crystal; symmetry; system; method; lattice constant a [Å]; lattice constant c [Å]; density [g/cm³]; mean distance to the nearest neighbour [Å]; shortest distance from Ti to its first shell of neighbours [Å]; longest distance from Ti to its first shell of neighbours [Å]
TiMo3Si2C6; P3m1; +0.75% uniaxial strain along [0001]; DFT-r2SCAN; 3.152; 16.78; 5.338; 1.958; 1.980; 2.146